Simulation summary

HSE06 predicts that Al4SiO8 [C2/m] (-2.4% biaxial strain in the (001) plane) has a volume of 9.2 Å³ per atom.